Computed values

formula & symmetry & method & result \\
\hline
rhombohedral ordered Sn0.75Ge0.25Te & R3m, rhombohedral & r2SCAN + SOC & valence spin splitting 17 meV; valence spin splitting coefficient α 0.45 eV Å; conduction spin splitting 39 meV; conduction spin splitting coefficient α 1.1 eV Å \\
C14H4Cl2N2O6 & P21/c & r2SCAN + SOC & valence spin splitting 0.00 meV; valence spin splitting coefficient α 0.00 eV Å; conduction spin splitting 0.00 meV; conduction spin splitting coefficient α 0.00 eV Å \\
tetragonal Sr2IBrF2 & P4mm, tetragonal & r2SCAN + SOC & valence spin splitting 0.00 meV; conduction spin splitting 0.00 meV \\
monoclinic LaSiP3 & P21/c, monoclinic & r2SCAN + SOC & valence spin splitting 0.00 meV; valence spin splitting coefficient α 0.00 eV Å; conduction spin splitting 0.00 meV; conduction spin splitting coefficient α 0.00 eV Å \\
matlockite-type CaIF & P4/nmm, tetragonal & r2SCAN + SOC & valence spin splitting 0.00 meV; valence spin splitting coefficient α 0.00 eV Å; conduction spin splitting 0.00 meV; conduction spin splitting coefficient α 0.00 eV Å \\
monoclinic GeBr2F10 & P21/c, monoclinic & r2SCAN + SOC & valence spin splitting 0.00 meV; valence spin splitting coefficient α 0.00 eV Å; conduction spin splitting 0.00 meV; conduction spin splitting coefficient α 0.00 eV Å \\
orthorhombic Pd2Se3 & Cmcm, orthorhombic & r2SCAN + SOC & valence spin splitting 0.00 meV; valence spin splitting coefficient α 0.00 eV Å; conduction spin splitting 0.00 meV; conduction spin splitting coefficient α 0.00 eV Å \\
trigonal BiScMoO6 & P-31c, trigonal & r2SCAN + SOC & valence spin splitting 0.00 meV; valence spin splitting coefficient α 0.00 eV Å; conduction spin splitting 0.00 meV; conduction spin splitting coefficient α 0.00 eV Å \\
tetragonal NaLaRhH5 & P4/nmm, tetragonal & r2SCAN + SOC & valence spin splitting 0.00 meV; valence spin splitting coefficient α 0.00 eV Å; conduction spin splitting 0.00 meV; conduction spin splitting coefficient α 0.00 eV Å \\
alpha-La2S3 & - & r2SCAN + SOC & valence spin splitting 0.00 meV; valence spin splitting coefficient α 0.00 eV Å; conduction spin splitting 0.00 meV; conduction spin splitting coefficient α 0.00 eV Å \\
orthorhombic KNb5O13 & Pbcm, orthorhombic & r2SCAN + SOC & valence spin splitting 0.00 meV; valence spin splitting coefficient α 0.00 eV Å; conduction spin splitting 0.00 meV; conduction spin splitting coefficient α 0.00 eV Å \\
MgTaNbO6 & P-31c & r2SCAN + SOC & valence spin splitting 0.00 meV; valence spin splitting coefficient α 0.00 eV Å; conduction spin splitting 0.00 meV; conduction spin splitting coefficient α 0.00 eV Å \\
monoclinic LiInTeSe & Cc, monoclinic & r2SCAN + SOC & valence spin splitting 8 meV; valence spin splitting coefficient α 0.21 eV Å; conduction spin splitting 8 meV; conduction spin splitting coefficient α 0.36 eV Å \\
monoclinic Ac2CrO6 & C2/c, monoclinic & r2SCAN + SOC & valence spin splitting 0.00 meV; valence spin splitting coefficient α 0.00 eV Å; conduction spin splitting 0.00 meV; conduction spin splitting coefficient α 0.00 eV Å \\
orthorhombic NaTlO & Pmmn, orthorhombic & r2SCAN + SOC & valence spin splitting 0.00 meV; valence spin splitting coefficient α 0.00 eV Å; conduction spin splitting 0.00 meV; conduction spin splitting coefficient α 0.00 eV Å \\
triclinic C18H34MgN4O14 & P-1, triclinic & r2SCAN + SOC & valence spin splitting 0.00 meV; valence spin splitting coefficient α 0.00 eV Å; conduction spin splitting 0.00 meV; conduction spin splitting coefficient α 0.00 eV Å \\
monoclinic ordered Mg0.5Hg0.5S & Cm, monoclinic & r2SCAN + SOC & valence spin splitting 23 meV; conduction spin splitting 0.00 meV; conduction spin splitting coefficient α 0.14 eV Å \\
rhombohedral Ba2SrU3N8 & R3m, rhombohedral & r2SCAN + SOC & valence spin splitting 9 meV; conduction spin splitting 0.00 meV \\
rhombohedral Rb2Cd(CO3)2 & R-3m, rhombohedral & r2SCAN + SOC & valence spin splitting 0.00 meV; valence spin splitting coefficient α 0.00 eV Å; conduction spin splitting 0.00 meV; conduction spin splitting coefficient α 0.00 eV Å \\
rhombohedral Tl2HfBr6 & R-3, rhombohedral & r2SCAN + SOC & valence spin splitting 0.00 meV; valence spin splitting coefficient α 0.00 eV Å; conduction split off energy 0.16 eV; conduction spin splitting 0.00 meV; conduction spin splitting coefficient α 0.00 eV Å \\
tetragonal PdCr(NH3)4O4 & I41/amd, tetragonal & r2SCAN + SOC & valence spin splitting 0.00 meV; valence spin splitting coefficient α 0.00 eV Å; conduction spin splitting 0.00 meV; conduction spin splitting coefficient α 0.00 eV Å \\
K2Te & Fm-3m & r2SCAN + SOC & valence spin splitting 0.00 meV; valence spin splitting coefficient α 0.00 eV Å; conduction spin splitting 0.00 meV; conduction spin splitting coefficient α 0.00 eV Å \\
CH5BN2S & Pnma & r2SCAN + SOC & valence spin splitting 0.00 meV; valence spin splitting coefficient α 0.00 eV Å; conduction spin splitting 0.00 meV; conduction spin splitting coefficient α 0.00 eV Å \\
tetragonal C4H20FO4P & I41/a, tetragonal & r2SCAN + SOC & valence spin splitting 0.00 meV; valence spin splitting coefficient α 0.00 eV Å; conduction spin splitting 0.00 meV; conduction spin splitting coefficient α 0.00 eV Å \\